PAt3 in R-3, rhombohedral, biaxial ε∥ = +1.5%, (0001) plane
functional: rev-vdW-DF2
calculated band gap: 1.34 eV

Sn2Se3 in R-3m
functional: r2SCAN+rVV10
lattice constant a: 3.990 Å
lattice constant c: 28.29 Å
density: 6.060 g/cm³
mean distance to the nearest neighbour: 2.777 Å

In4NPSb2 in R3m, rhombohedral, under biaxial strain of +3% in the (0001) plane, other dimensions fixed
functional: DFT (r2SCAN)
calculated band gap: 0.00 eV

Mg4La2PtCd in Amm2, orthorhombic
functional: DFT (r2SCAN)
density: 5.653 g/cm³
mean distance to the nearest neighbour: 2.862 Å
lattice constant a: 8.165 Å
lattice constant b: 4.618 Å
lattice constant c: 10.63 Å
mean distance from the Cd site to its 9 nearest neighbours: 3.019 Å

Zn2GeSn3O6 in Cm
functional: DFT-PBEsol
electron effective mass: 0.52 m_e

Ca5Au4Mg in P4/mmm, tetragonal, +2.4% [001] uniaxial strain
functional: DFT-PBEsol
volume: 24.4 Å³/atom

Ti9In2GaN3 in P-3m1, trigonal
functional: PET-OMat-S (machine-learned potential)
volume: 14.5 Å³/atom

C8H18N2Se4 in C2/m, monoclinic
functional: ωB97X
calculated band gap: 6.45 eV